Calculated properties

crystal, symmetry, functional, volume [Å³ per atom]
Ge2 Mg1 Pd1 Sr1, I-4m2, r2SCAN+rVV10, 20.5